First-principles data

MgNa3SSb in P4/nmm by HSE06 -> calculated minimum direct band gap 1.81 eV